Simulation summary

compound & functional & remark & d(ad–Cu), shortest, most stable site [Å] & height above the topmost atom of the clean surface at the most stable adsorption site [Å] & net Bader charge at the lowest-energy adsorption site [e] & magnitude of the adatom's Hirshfeld magnetic moment (spin only) at the lowest-energy site [μB] \\
\hline
single Co adatom on Cu(100) with In in a quarter of its top layer & r2SCAN+rVV10 & the adatom is metastable, as it's lower once it enters or rearranges the surface; the added element's arrangement is assumed & 2.36 & 1.15 & 0.13 & 2.07 \\